Mg2C3 (magnesium carbide) (Pnnm, #58) by GGA-PBEsol => min. optical phonon freq. at Γ (imag. as negative) 99.28 1/cm, mean high-frequency relative permittivity 5.591, directionally averaged long-wavelength refractive index 2.365